First-principles data

formula	functional	remark	ideal work of separation [J/m²]
Im-3m K(100) on R-3c Al2O3(11-23)	r2SCAN+rVV10	this method failed a lab check: work of separation	1.15
Fm-3m Pt(100) on Fm-3m CaF2(111)	r2SCAN+rVV10	this method failed a lab check: work of separation	0.547
WN(10-10) on a CaSe(100) substrate	r2SCAN+rVV10	this method failed a lab check: work of separation	0.635
Ti(10-10) on an In2Ge2O7(110) substrate	r2SCAN+rVV10	this method failed a lab check: work of separation	4.98